DFT results

At the r²SCAN level, Sc6Ge2BiSe3 (C2/m) shows an elastic constant C11 of 156 GPa, an elastic constant C12 of 35.1 GPa, an elastic constant C13 of 35.0 GPa, an elastic constant C22 of 138 GPa, an elastic constant C23 of 57.6 GPa and an elastic constant C33 of 137 GPa.

According to r²SCAN+rVV10, C6H10N18O2 (P-1) has a number of electrons in occupied 2p states per N atom of 3.2 and a nitrogen 2p band centre (filled states only, valence band top at zero) of -5.19 eV.

At the r²SCAN+rVV10 level, BiIn2S4 (Imma) shows a spectral extent of optical hyperbolicity of 0.03 eV and an interband ε_2 averaged over 800–2500 nm of 2.1.

At the r²SCAN level, K2IrCuH6 (P-3m1) shows an average Bader volume of K of 22.2 Å3, an average Bader volume of Ir of 19.3 Å3, an average Bader volume of Cu of 16.7 Å3 and an average Bader volume of H of 9.6 Å3.